crystal; space group; system; method; result
MgCd3Zn4O8; #6; nitrogen replacing oxygen (site 8 of 8), sublattice concentration 1/16; DFT (PBEsol); calculated E_gap (HOMO-LUMO) 0.000 eV
WAlO4; #12; bromine replacing oxygen (site 2 of 3), sublattice concentration 1/24; HISS; "calculated E_gap (HOMO-LUMO) 1.530 eV; net spin magnetic moment per cell 1 μ_B; highest spin magnetic moment among all atomic sites 0.229 μ_B"
CdSnZn2Te4; #82; gallium replacing cadmium, sublattice concentration 1/4; HSE06 hybrid DFT; calculated E_gap (HOMO-LUMO) 0.000 eV
rhombohedral As2Te3; -; niobium replacing tellurium (6-fold site), sublattice concentration 1/21; r²SCAN+rVV10; calculated E_gap (HOMO-LUMO) 0.000 eV
InAlAsSb; #8; neutral vacancy on the arsenic sublattice (site 3 of 4), periodic cell with 32 atoms; r2SCAN meta-GGA; calculated E_gap (HOMO-LUMO) 0.000 eV
In2GaAlO6; #1; neutral vacancy on the indium sublattice (4-fold site), periodic cell with 30 atoms; HSE06@PBE; "calculated E_gap (HOMO-LUMO) 1.379 eV; net spin magnetic moment per cell 3 μ_B; highest spin magnetic moment among all atomic sites 0.450 μ_B"
BaInSnH; P3m1; Ge substituting for In, 1 in 9; optB88-vdW; calculated E_gap (HOMO-LUMO) 0.000 eV
CuInS2; #160; phosphorus replacing sulfur (next to 1 Cu and 3 In), sublattice concentration 1/14; PBEsol+D3(BJ); calculated E_gap (HOMO-LUMO) 0.000 eV
hexagonal GaTe; #194; lutetium replacing tellurium, dopant: Lu, 25%; PBEsol+D3(BJ); calculated E_gap (HOMO-LUMO) 0.000 eV
Ga5AlAs2Sb4; #8; -; DFT (PBEsol); calculated E_gap (HOMO-LUMO) 0.027 eV
Cd4Hg4S5Te3; #6; zinc replacing cadmium (site 1 of 4), sublattice concentration 1/8; optB88-vdW; calculated E_gap (HOMO-LUMO) 0.000 eV
BaAu2SnS4; #23; chlorine replacing sulfur, sublattice concentration 1/16; DD-r²SCANH; "calculated E_gap (HOMO-LUMO) 1.382 eV; net spin magnetic moment per cell 1 μ_B; highest spin magnetic moment among all atomic sites 0.201 μ_B"